Calculated properties

amorphous SiO2 with 4.1×10¹⁴ OH/cm², (cyclopentadienyl)tris(dimethylamido)hafnium adsorbed on a full inhibitor layer of 2,2,6,6-tetramethyl-3,5-heptanedione (enol) (bound by Hthd + OH* → C11H19O2* + H2O; 1.4 per nm²), 1.45 nm² cell, gas at 10 Pa
functional: transition-state theory on ωB97M-V//r²SCAN+rVV10
remark: not checked against measurements; one patch of a glass that a learned potential made; the reference layer relaxed to a lower form; the slab has a lower form; with estimated vibrations
lg θeq for molecular adsorption at 250 °C, with no reactions considered: -5.8

clean Ru(0001) surface, methoxo(methyl)bis(methylcyclopentadienyl)hafnium adsorbed on a full inhibitor layer of acetylacetone (enol) (bound by Hacac → C5H7O2* + ½ H2; 2.5 per nm²), less one molecule per cell,, 1.57 nm² cell, gas at 10 Pa
functional: transition-state theory on rev-vdW-DF2//r²SCAN+rVV10
remark: not checked against measurements; with estimated vibrations
lg θeq for molecular adsorption at 250 °C, with no reactions considered: -6.4

amorphous Al2O3 with 7.2 OH per nm², tricarbonyl(trimethylenemethane)ruthenium adsorbed on a full inhibitor layer of bis(dimethylamino)dimethylsilane (bound by SiMe2(NMe2)2 + H* → SiC4H12N* + C2H7N; 1.8 per nm²), 1.11 nm² cell, gas at 10 Pa
functional: transition-state theory on rev-vdW-DF2//r²SCAN+rVV10
remark: not checked against measurements; one patch of a glass that a learned potential made; the slab has a lower form; with estimated vibrations
lg θeq for molecular adsorption at 250 °C, with no reactions considered: -9.7

clean W(110) surface, MoCl5 adsorbed on a full inhibitor layer of trimethoxy(propyl)silane (bound by Si(nPr)(OMe)3 → SiC5H13O2* + CH2O* + ½ H2; 2.0 per nm²), 1.48 nm² cell, gas at 10 Pa
functional: transition-state theory on r²SCAN+rVV10
remark: not checked against measurements; the reference layer relaxed to a lower form; with estimated vibrations
lg θeq for molecular adsorption at 400 °C, with no reactions considered: 0.0

clean TiN(100), MoOCl4 adsorbed on a full inhibitor layer of pyridine (bound by pyridine → C5H4N* + ½ H2; 4.5 per nm²), 1.78 nm² cell, gas at 10 Pa
functional: transition-state theory on r²SCAN+rVV10
remark: not checked against measurements; each molecule is taken to wait as the bound ion; the adsorbed precursor is ionized, so this holds only at about one per cell; with estimated vibrations
lg θeq for molecular adsorption at 400 °C, with no reactions considered: 0.0

a-Si3N4 (F: 4.3 nm⁻², NH: 4.3 nm⁻²), (cyclopentadienyl)tris(dimethylamido)hafnium adsorbed, 1.16 nm² cell, gas at 10 Pa
functional: transition-state theory on optB88-vdW//r²SCAN+rVV10
remark: not checked against measurements; one patch of a glass that a learned potential made; the adsorbed molecule has a nearly broken bond; the slab has a lower form
lg θeq for molecular adsorption at 250 °C, with no reactions considered: -8.0

clean Cu(111) surface, (cyclopentadienyl)tris(dimethylamido)hafnium adsorbed on a full inhibitor layer of ethanol (bound by EtOH → C2H5O* + ½ H2; 4.7 per nm²), 1.48 nm² cell, gas at 10 Pa
functional: transition-state theory on rev-vdW-DF2//r²SCAN+rVV10
remark: not checked against measurements; with estimated vibrations
lg θeq for molecular adsorption at 250 °C, with no reactions considered: -12.0